First-principles data

The (001) surface of Ti5Se4 (space group I4/m) (3.4 Å film) was studied in HSE06 (remark: doubtful: it includes the strain energy of another functional's geometry), where its γ_surf equals 1.15 J m⁻².
Within r²SCAN, a (11-20) slab of V4ZnAlC2 (space group P-6m2) (7.2-Å-thick slab) is found to have a γ_surf of 2.89 J m⁻².
Within HISS, a (010) slab of Rh2CuAl8 (space group C2/m) (20.4-Å-thick slab) (remark: doubtful: it includes the strain energy of another functional's geometry) is found to have a γ_surf of 1.19 J m⁻².
A (10-10) slab of Sr6Rh2Ag (space group P-31m) (12.7-Å-thick slab) was studied in HSE06 (remark: doubtful: it includes the strain energy of another functional's geometry), where its γ_surf equals 0.57 J m⁻².